DFT results

crystal & case & theory & remark & shortest Si–Mo bond length between adsorbate and surface [angstrom] & shortest H–Mo bond length between adsorbate and surface [angstrom] & largest Si-H bond length inside the adsorbate [angstrom] & Si–Si bond length in the adsorbate [angstrom] \\
\hline
F-precovered Mo(110) (10.7 F per nm²) with adsorbed Si2H6 & slab cell with a surface area of 1.12 nm² & rev-vdW-DF2 & the layer rearranges into a higher form than its reference, and a lower one may exist; an adsorbed state may be short-lived; it may split as it lands; the layer has a lower arrangement that the search missed & 3.08 & 1.91 & 1.60 & 2.35 \\